First-principles data

r²SCAN gives polar orthorhombic HfO<sub>2</sub> (space group Pca2₁) (epitaxially strained to the (001) plane of the polar phase at +2% biaxial strain, in its own lowest-energy orientation) (remark: not checked against measurements) an energy difference from the polar Pca2_1 film, E − E<sub>film</sub>(Pca2_1) of -13.3 meV per formula unit.
DFT-LDA gives antipolar orthorhombic Pbca HfO<sub>2</sub> with a barium cation fraction of 3.12% and a compensating oxygen-vacancy concentration of 1.56% of O sites (ε<sub>xx</sub> = ε<sub>yy</sub> = +1% referred to the polar phase's (001) plane, this phase's own lowest-energy orientation, one SQS realization, Hf<sub>31</sub>BaO<sub>63</sub>) (remark: not checked against measurements) an energy difference from the polar Pca2_1 film, E − E<sub>film</sub>(Pca2_1) of -23.6 meV per formula unit.